## beta-Si3N4 in P63/m, Hf on Si's site next to interstitial O, charge -1, spin 1/2, about C1 symmetry, nucleus: Hf with 4 N at 1.99 to 2.08 Å and 1 O at 2.04 Å, part of the defect, 2.04 Å from the atom with the most spin
HSE results
remark: this charge is never the stable one; the isotropic part lacks core polarization
isotropic hyperfine coupling constant of ¹⁷⁷Hf: -30.6 MHz
¹⁷⁷Hf dipolar HFC A_dip (A∥ = A_iso + 2A_dip): 1.54 MHz

## HfO2(-111) (monoclinic), bare then modified, O ⟶ 2 F at 0.8 nm⁻², recoil ejection of HfF2 from the surface, collective kick of the HfF2 unit (shared ligands in) along the surface normal, outward, 5 Hf–O and 3 F–Hf bonds to the surface, Hf at −1.23 Å relative to the highest atom, 1.31 nm² cell, 0 K
r²SCAN results
mean partial charge from Bader analysis on the oxygen attached to it before momentum transfer: -1.30 e

## A-La2O3, Hf_La–V_La, charge -3, spin 1/2, about C1 symmetry, nucleus: La with 7 O at 2.33 to 2.75 Å, 6.8 Å from the atom with the most spin
r2SCAN on HSE06 geometries results
remark: not fully relaxed; probably depends on the cell's size; the isotropic part lacks core polarization
¹³⁹La isotropic hyperfine coupling constant: 13.8 MHz
¹³⁹La dipolar hyperfine term A_dip (A∥ = A_iso + 2A_dip): -0.32 MHz

## baddeleyite (ZrO2), Ga_Zr–N_O, charge +1, spin 1/2, on the O site with 3 Zr at a mean 2.09 Å, about C1 symmetry, nucleus: Zr with 6 O at 2.03 to 2.30 Å and 1 N at 2.23 Å, 2.23 Å from the atom with the most spin
HSE results
remark: this charge is never the stable one; the isotropic part lacks core polarization
⁹¹Zr dipolar hyperfine term T (A∥ = a_iso + 2T): 0.50 MHz

## pristine (110) facet of Ta, ordered monolayer of the phosphonic acid C8H19O3P (R-PO(OH)2 → RPO3* + H2, R = octyl), 4.35 molecules/nm², 1 per cell
r2SCAN+rVV10 on rev-vdW-DF2 geometries results
remark: this kind of calculation missed its lab check; such changes were mostly too negative
work function shift ΔΦ on coating: -2.38 eV

## In-Ga-O in the amorphous phase (In:Ga at. ratio 1:5), O atom (bonded to 1 In and 2 Ga; 3.60 Å from the defect) at interstitial H (charge -1; as a hydroxyl; nearest metals Ga at 2.6 Å, In at 2.7 Å, Ga at 2.8 Å, Ga at 3.1 Å and Ga at 3.2 Å)
LAK on r2SCAN geometries results
remark: such values missed their lab check; a learned potential made the glass; metals trap two of the electrons, and in HSE06 such forms are almost never as stable as charge +1; includes a lasting rearrangement of the glass
C_Q(¹⁷O): 4.14 MHz

## addition reaction MoO2(acac)2 + HI → MoO(acac)2(OH)I in the gas phase, acac: acetylacetonate
r2SCAN-D4//ωB97X-D3(BJ) results
remark: not checked against measurements
298 K activation enthalpy for the singlet channel measured from the separated-reactant asymptote: 31.8 kJ/mol

## aqueous-phase reaction Ge(OH)3-OGe(OH)3 + H2C2O4 breaking the Ge-O bond (cluster model of GeO2), associative pathway, 3 additional explicit waters, etchant concentration 1 mol/L
ωB97M-V/SMD//B3LYP-D4 results
remark: this method missed its lab check
ΔG‡(25 °C, largest rise from reactants or any earlier minimum): 54.0 kJ/mol
common logarithm of the transition-state theory (TST) rate per bond per second in 1 molar etchant at 25 °C: 3.3
log10 k_Eyring (second order, per bond, k in L mol⁻¹ s⁻¹, dilute limit, 25 °C): 3.3

## pristine ruthenium (0001) substrate, surface Ru atom (bonded to H and 9 Ru; level with the adsorbate-free surface's top heavy atom) beside intact adsorbed SiH2(NHtBu)2, surface coverage 0.63 nm⁻²
RPBE ΔSCF on r2SCAN+rVV10 geometries results
remark: its lab check passed, but had no case like this; at best metastable, as a reacted form is lower
binding energy of the Ru 3d5/2 photoemission line (zero at the Fermi level, calibrated using one measured line): 279.66 eV
Ru 3d5/2 BE shift from the substrate signal: -0.33 eV

## polar orthorhombic Hf0.5Zr0.5O2 (space group Pca2_1) with 3.12% of the cations replaced by Y and 3.12% by P, stress-free, one Hf15Zr15YPO64 SQS, most favourable unconstrained ferroelectric reversal path identified in a cell of 32 f.u.
GGA-PBEsol results
remark: not checked against measurements; its saddle is one of uniform reversal
switching barrier Eb: 19.5 meV per formula unit

## amorphous In2O3, reaction In-O + HBr → In-Br + H-O of one molecule with one In-O bond, at one 2.19 Å bond picked as typical, with the attacked In bonded to 6 O, and the leaving O to 4 In at angles of 97°, 98° and 99° to the bond
r2SCAN+rVV10 results
remark: this method missed its lab check on reaction energies; a learned potential made the glass; other bonds change too; the search is unsure in glasses with a metal; the molecule falls apart with no barrier
Gibbs energy of reaction ΔrG (25 °C, all partial pressures 1 bar): 1.67 eV
Gibbs energy of reaction ΔrG (400 °C, all partial pressures 1 bar): 2.26 eV
Gibbs energy of reaction ΔrG (900 °C, all partial pressures 1 bar): 3.04 eV

## amorphous Ga-Zn oxide (Ga:Zn = 2:1), Ga atom (bonded to 4 O; 3.40 Å from the defect) at an O vacancy holding one H (charge +1; as H on metal; the missing O was bonded to 2 Ga and 1 Zn; nearest metals Zn at 1.7 Å, Ga at 1.8 Å, Ga at 3.1 Å, Ga at 3.3 Å and Ga at 3.3 Å)
HSE06 on r2SCAN geometries results
remark: such values missed their lab check; a learned potential made the glass; the sign means little, as η is near 1
⁷¹Ga quadrupolar coupling constant C_Q: 16.7 MHz

## reaction MoO2Br2* + Al* → MoO2Br* + AlBr* on Mo(321) precovered with 5.4 Al per nm², supercell area of 1.11 nm²
optB88-vdW//rev-vdW-DF2 results
remark: the same calculation in rev-vdW-DF2 missed its lab check on clean surfaces' barriers
difference in gas-referenced transition-state energy between the covered and clean surfaces (covered − clean): 1.10 eV

## alpha-Al2O3 in R-3c, N on O's site next to interstitial Cu, charge +2, spin 1, about C1 symmetry
HSE results
sum of Al atomic spin populations: 0.01 electrons
sum of Cu atomic spin populations: 0.90 electrons
sum of N atomic spin populations: 0.43 electrons
sum of O atomic spin populations: 0.65 electrons

## Hf1 O4 Si1 in I41/amd, tetragonal, Sc_Hf
HSE results
remark: a lower state may be missing; a further charge may be stable; not checked against measurements
most positive thermodynamically stable charge state: 1 e
lowest stable net charge: -1 e

## thermal ALD of Mo5Si3 on Si-terminated Mo5Si3(110) from MoO2Br2, then Si2Cl6, then H2, doses: 10 Pa for 2 s then 100 Pa for 10 s then 100 Pa for 10 s, with 5 s purges
a mean-field microkinetic model on optB88-vdW//rev-vdW-DF2 (worse than guessing on published processes) results
remark: this model missed its lab check; saturation is unsure, as dense layers rebuild the surface; no growth of Mo5Si3, with solid SiO2 favoured; that may be false, as this functional puts deposition too far uphill
net Mo GPC at 100 °C: 0.00 atoms/nm²
net Si GPC at 100 °C: 0.00 atoms/nm²
net Mo GPC at 200 °C: 0.00 atoms/nm²
net Si GPC at 200 °C: 0.00 atoms/nm²
net Mo GPC at 300 °C: 0.00 atoms/nm²
net Si GPC at 300 °C: 0.00 atoms/nm²